Simulation summary

PuOs2 (P63/mmc), +1.5% shear strain between [1-100] and [11-20] | DFT-PBEsol | nearest-neighbor distance averaged over all atoms: 2.739 Å | min. Os–1NN distance: 2.557 Å | first-shell Os bond distance (max.): 2.723 Å
Si2CSn (No. 40) | MACE-MPA-0 (machine-learned potential) | volume per atom: 18 Å³ per atom